Calculated properties

With DFT-LDA, we obtain for Ga₃N₂P (Cmc2₁) (remark: doubtful: it includes the strain energy of another functional's geometry) a ΔEf of -0.49 eV/atom. With r²SCAN+SOC, we obtain for B2 VRu (Pm-3m) a ΔEf of -0.28 eV/atom. Calculations on Rh₂W (I4₁/amd) with DFT-LDA (remark: doubtful: it includes the strain energy of another functional's geometry) yield a ΔEf of -0.19 eV/atom. Calculations on GaIn₄Zn₄Ge₃ (P1) with DFT (PBEsol) yield a ΔEf of 0.08 eV/atom. Calculations on Au₂RhSr₈ (C2/m) with BEEF-vdW yield a ΔEf of -0.40 eV/atom. Calculations on HgZn3Se4 (Cm) with SevenNet-0+D3(BJ) (machine-learned potential) yield a ΔEf of -0.54 eV/atom. With r2SCAN meta-GGA, we obtain for AgCo₃ (P-6m2) a ΔEf of 0.26 eV/atom. Calculations on tetragonal scheelite VBiO₄ with r²SCAN+D3(BJ)-ATM yield a ΔEf of -2.14 eV/atom. Calculations on Sn₂AuSb (R-3m) with OFR2 (remark: doubtful: it includes the strain energy of another functional's geometry) yield a ΔEf of -0.07 eV/atom. Calculations on GaZr₃C (Cmcm) with DFT (PBEsol) yield a ΔEf of -0.74 eV/atom. Calculations on ZnPtSr (P6₃/mmc) with r2SCAN meta-GGA yield a ΔEf of -0.78 eV/atom. Calculations on W₄V₈Zr₄CN₇ (Fmm2) with MACE-MPA-0 (machine-learned potential) yield a ΔEf of -0.74 eV/atom. With SevenNet-0 (machine-learned potential), we obtain for Fe3PtNi2 (P4/mmm) a ΔEf of -0.04 eV/atom. Calculations on Al₃Sc₂Ge₂ (C2/m) with DFT-LDA yield a ΔEf of -0.56 eV/atom. Calculations on Cd₂AlAg₃Ba₃Ge₆ (F222) with r2SCAN meta-GGA yield a ΔEf of -0.41 eV/atom. Experimentally, Mg3N2 (Ia-3) has a formation enthalpy of -461.5 kJ/mol (cubic, 298 K). Calculations on alpha-Mg₃N₂ with rev-vdW-DF2 (remark: doubtful: it includes the strain energy of another functional's geometry) yield a ΔEf of -0.89 eV/atom. With r2SCAN meta-GGA, we obtain for Zn₇AuPt₂ (P3m1) a ΔEf of -0.31 eV/atom. Calculations on CeO (Fm-3m) with HSE06 hybrid DFT (remark: doubtful: it includes the strain energy of another functional's geometry) yield a ΔEf of -2.92 eV/atom. With rev-vdW-DF2, we obtain for Ag₂CaSiSe₄ (I222) (remark: doubtful: it includes the strain energy of another functional's geometry) a ΔEf of -0.66 eV/atom. With HSE06 hybrid DFT, we obtain for CuTe₂Se₂ (C2/c) (remark: doubtful: it includes the strain energy of another functional's geometry) a ΔEf of 0.02 eV/atom. With HSE06 hybrid DFT, we obtain for Zr2Ti3RuN6 (C2/m) a ΔEf of -1.42 eV/atom. With HSE06 hybrid DFT, we obtain for Cu₂PdHf₂ (P4/mbm) (remark: doubtful: it includes the strain energy of another functional's geometry) a ΔEf of -0.30 eV/atom. With HSE06 hybrid DFT, we obtain for Ga₂SbBi (I-42d) (remark: doubtful: it includes the strain energy of another functional's geometry) a ΔEf of -0.14 eV/atom. Calculations on Zn₃AgCu₂Sr₃ (P-62c) with DFT (PBEsol) yield a ΔEf of -0.09 eV/atom.